Calculated properties

orthorhombic WMo2VS8 (space group Imm2) | r2SCAN+D3(BJ) | cell length a: 3.170 Å | length of lattice vector b: 24.34 Å | lattice parameter c: 5.493 Å | crystal density: 5.355 g/cc | nearest-neighbor distance averaged over all atoms: 2.378 Å | shortest center-to-vertex distance in the S coordination polyhedron: 2.342 Å
orthorhombic SnHfSi2O8 (space group Pmmm) | PBE | cell length a: 2.974 Å | length of lattice vector b: 6.459 Å | lattice parameter c: 6.576 Å | crystal density: 6.327 g/cc | nearest-neighbor distance averaged over all atoms: 1.900 Å
Al2B4N5As (space group P3m1) | PBE+D3(BJ) | cell length a: 2.591 Å | lattice parameter c: 21.95 Å | crystal density: 3.150 g/cc | nearest-neighbor distance averaged over all atoms: 1.684 Å
monoclinic Hg4Cr2As3I3 (space group Pm) | PBEsol | cell length a: 7.601 Å | length of lattice vector b: 4.518 Å | lattice parameter c: 10.52 Å | crystal density: 6.952 g/cc | nearest-neighbor distance averaged over all atoms: 2.571 Å | angle between the a and c axes of the conventional cell: 91.73 deg